First-principles data

According to HSE06-D3(BJ)//r2SCAN+rVV10, the etch step (*O)2SiF2 + HCl(g) → (*O)SiClF2 + *OH (HCl breaking the Si-O back bond; once the site has reacted with 1 HF) on amorphous SiO2 with an OH coverage of 4.1 nm⁻² (initial bond lengths at one Si site: Si–F 1.57 and 1.57 Å, Si–O 1.61 and 1.61 Å, cell area 1.45 nm²) (remark: r2SCAN+rVV10 missed its lab check on barriers; one patch of a glass that a learned potential made; one site of one small amorphous model; the surface is metastable, as it has a lower form) has a reaction barrier with respect to the adsorbed reactant of 1.41 eV, a transition state energy with respect to the separated reactants of 0.91 eV and an energy barrier for the back reaction of 0.96 eV.
At the RPBE//r2SCAN+rVV10 level, the reaction Si2H5* → SiH2* + SiH3* (decomposition of an adsorbed fragment; the group's SiH3 moves to a surface Si atom that is three or more bonds from its site, and its Si atom bonds to a surface Si atom that is two bonds from its site) at the two atoms of one dimer (Si-Si2H5 and Si-H) on otherwise clean Si(001)-(2×1) surface (surface supercell of 2.36 nm²) (remark: r2SCAN+rVV10 missed its lab check on barriers; a state with two lone dangling bonds may have a lower, spin-polarized form; other bonds change too) shows an activation energy of 1.65 eV and an activation energy for the back reaction of 2.00 eV.